DFT results

At the LDA level, HfZr₂Ru₄Ge₄ (No. 71) (remark: doubtful: it includes the strain energy of another functional's geometry) shows an energy of formation of -0.58 eV per atom.